When lead zinc tungstate (Pb2ZnWO6) (space group I4mm) is calculated with r2SCAN+rVV10, the ΔEf is -1.8 eV/atom.
When CaZn2N2 (space group P-3m1) is calculated with r²SCAN, the ΔEf is -0.5 eV/atom.
We ran r2SCAN+rVV10 on KInC4 (space group P6/mmm) and found that its ΔEf is -0.1 eV/atom.
We ran r²SCAN on HgNbO3 (space group I4122) and found that its ΔEf is -2.1 eV/atom.
We ran r²SCAN on Li2PdH3 (space group Immm) and found that its ΔEf is -0.4 eV/atom.
We ran r²SCAN on KPt5(CN)11 (space group P1) and found that its ΔEf is 0.1 eV/atom.
When Tm4IrHg3 (space group P4/mmm) is calculated with r²SCAN, the ΔEf is -0.7 eV/atom.
When BaPd2P4 (space group I4/mmm) is calculated with r²SCAN, the ΔEf is -0.8 eV/atom.
We ran r²SCAN on NaSr4Nb3O12 (space group R-3) and found that its ΔEf is -3.1 eV/atom.
We ran r²SCAN on KLi5Sn2 (space group R-3m) and found that its ΔEf is -0.3 eV/atom.
When Re2BeB (space group Amm2) is calculated with r²SCAN, the ΔEf is -0.2 eV/atom.
We ran r²SCAN on Nb4C3S (space group P-6m2) and found that its ΔEf is -0.7 eV/atom.
We ran r2SCAN+rVV10 on La2AsO4(N3) (space group P-1) and found that its ΔEf is -2.1 eV/atom.
When Y3Pt2 (space group R-3) is calculated with r²SCAN, the ΔEf is -1.1 eV/atom.
We ran r2SCAN+rVV10 on NbO2Br (space group P21/m) and found that its ΔEf is -2.4 eV/atom.
We ran r²SCAN on B2S3 (space group R-3c) and found that its ΔEf is -0.4 eV/atom. Measurements on B2S3 (phase not stated) find a formation enthalpy of -57 kcal/mol (298 K).
We ran GGA-PBEsol on AcAgSb2 (space group I4/mmm) and found that its ΔEf is -0.7 eV/atom.
When TcBe2 (space group P-62m) is calculated with r²SCAN, the ΔEf is -0.3 eV/atom.
We ran HSE06+D3 on MgGeSb2I4 (space group P3m1) and found that its ΔEf is -0.5 eV/atom.
When Be2Zn2P3 (space group R-3m) is calculated with r²SCAN, the ΔEf is -0.2 eV/atom.
When NaCl (space group F-43m) is calculated with r²SCAN, the ΔEf is -2.0 eV/atom. In the lab, NaCl (phase not stated) shows a formation enthalpy of -411 kJ/mol (from Born-Haber cycle sum).
When Na3SbTe3 (space group P213) is calculated with r2SCAN+rVV10, the ΔEf is -0.8 eV/atom.
We ran r²SCAN on NaCu2VS4 (space group P-42m) and found that its ΔEf is -0.9 eV/atom.
We ran r2SCAN+rVV10 on CsHgBi (space group P-6m2) and found that its ΔEf is -0.4 eV/atom.
When BiScO4 (space group C2/c) is calculated with r²SCAN, the ΔEf is -2.1 eV/atom.
We ran r²SCAN on Sr2Tl5In (space group Amm2) and found that its ΔEf is -0.3 eV/atom.
We ran r2SCAN+rVV10 on Mg2BiI (space group P-3m1) and found that its ΔEf is -0.6 eV/atom.
We ran r2SCAN+rVV10 on CaAgVO4 (space group Cmcm) and found that its ΔEf is -2.4 eV/atom.
When RbBe2(BO3)F2 (space group R32) is calculated with r2SCAN+rVV10, the ΔEf is -3.1 eV/atom.
We ran r²SCAN on CsAlS2 (space group C2/c) and found that its ΔEf is -1.6 eV/atom.
When RbKPt (space group P4/nmm) is calculated with r2SCAN+rVV10, the ΔEf is 0.0 eV/atom.
We ran r2SCAN+rVV10 on ordered Ba0.5Ca0.5Cl4 (space group P-1) and found that its ΔEf is -1.8 eV/atom.